DFT results

With DFT-r2SCAN, we obtain for RhAsSe in P213, No. 198 (under 20 GPa) a unit-cell edge length a of 5.760 Å, a calculated density of 8.927 g/cm³, a mean nearest-neighbour distance of 2.372 Å, a shortest bond length from Rh to its first coordination sphere of 2.380 Å, a first-shell Rh bond distance (max.) of 2.420 Å and a volume change of -10.16 %. Measurements on RhAsSe (pyrite type, Pa-3) at ambient pressure find a density of 8.16 g/cm³ (298 K, X-ray density).
With DFT-HSE06, we obtain for NbCsNa2O4 in I-42m, No. 121 ((001) biaxial strain, ε = -1%) (remark: without LO-TO splitting) an ω_max(Γ) of 833 cm⁻¹.
Calculations on Zr2Co2NiPd in C2/m with HISS yield a lowest optical phonon frequency at Γ (imaginary shown as negative) of 90.49 cm⁻¹.
With DFT-r2SCAN, we obtain for Ba3GeO5 in P-43m a mean atomic volume of 19.2 Å^3/atom.
Calculations on Ba4SbP in P4/mmm, No. 123 with GAM yield an enthalpy of formation of -0.45 eV per atom.
With DFT-r2SCAN, we obtain for AuAg5Mg3Ca3 in Cm, No. 8 an Au–neighbour distance averaged over the 10 closest atoms of 2.994 Å and an Ag–neighbour distance averaged over the 10 closest atoms of 3.029 Å.
Calculations on SnSiTe3 in P-31m, No. 162 with DFT (LDA) yield an electronic density of states near the Fermi level (within about 0.4 eV) of 0.331 states/eV per atom.
Calculations on Ba2OTe in P4/nmm, No. 129 with DFT-PBEsol yield a lowest optical phonon frequency at Γ (imaginary shown as negative) of 34.90 cm⁻¹.
Calculations on Rh2Pd in I4/mmm, No. 139 with DFT-HSE06 yield a bulk modulus B0 of 241 GPa.
With DFT-r2SCAN, we obtain for InY2SbO7 in Ama2, No. 40 a hole effective mass mh* harmonically averaged over directions of 2.241 m₀.
With DFT-r2SCAN, we obtain for Zn5Pd in P-62m, No. 189 a unit-cell edge length a of 4.737 Å, a lattice parameter c of 4.298 Å, a calculated density of 8.616 g/cm³ and a mean nearest-neighbour distance of 2.666 Å.
With DFT-PBEsol, we obtain for CuLa2Sr in P4mm, No. 99 (lattice fixed to that of SrLa2Ag) a basal-plane resistivity due to electron-phonon scattering at 300 K of 84.09 micro-ohm cm, a ρc (phonon-limited, 300 K) of 108.5 micro-ohm cm, an electron-phonon interaction constant lambda of 0.911 and a conduction-electron mean free path at 300 K of 2.539 nm.
With rVV10, we obtain for Sn3GeS2Se6 in P3m1, No. 156 (-2.4% uniaxial strain parallel to [1-100]) an energy relative to the unstrained structure of 3.722 meV per atom and a tension-positive uniaxial stress of -1.745 GPa.
Calculations on pyrite-type MgO2 (-4.5% (001) biaxial strain, out-of-plane dimension fixed) with GAM (remark: without LO-TO splitting) yield an ω_max(Γ) of 912 cm⁻¹.
Calculations on ScY7O4 in C2, No. 5 with DFT-r2SCAN yield a calculated density of 5.163 g/cm³, a mean nearest-neighbour distance of 2.323 Å, a unit-cell edge length a of 6.662 Å, a lattice constant b of 10.62 Å, a lattice parameter c of 6.656 Å and an interaxial angle β in the conventional cell of 92.02 deg.
With r2SCAN+rVV10, we obtain for KRbLaYTe3S in Pm a hole effective mass mh* harmonically averaged over directions of 0.500 m₀ and a formation energy referenced to the P2/m phases of KRbLaYTe4 and KRbLaYS4 of 14.19 meV per atom.
Calculations on MgPd2Ga in P4/mmm with DFT-HSE06 yield a mean atomic volume of 15.0 Å^3/atom.
Calculations on K3RbAu2P2 in Pm with DFT (LDA) yield an enthalpy of formation of -0.51 eV per atom.
Calculations on Mn4GaAl in Cmmm with DFT-r2SCAN (remark: without LO-TO splitting) yield an ω_max(Γ) of 370 cm⁻¹.
Calculations on YLaO2Te in I4mm, No. 107 with DFT (LDA) yield a CBM effective mass of 6.95 m₀.
With optPBE-vdW, we obtain for ReSSe in C2/m, No. 12 a mean atomic volume of 19.4 Å^3/atom.
With MACE-MPA-0+D3(BJ) (machine-learned potential), we obtain for AgInSeTe in Cc a bulk modulus B0 of 44 GPa.
With DFT-HSE06, we obtain for SnGe3 in R-3m, No. 166 (ε = +3% along [11-20], all other strain components zero) an electronic density of states near the Fermi level (within about 0.2 eV) of 0.030 states/eV per atom, an energy relative to the unstrained structure of 8.325 meV per atom and a tension-positive uniaxial stress of 3.357 GPa.
Calculations on SnSiO3 in R-3 (on the lattice of ZnSiO3) with DD-r2SCANH (remark: doubtful: a control may not isolate what it is meant to, or may not be quite as described) yield a calculated minimum direct energy gap of 1.739 eV.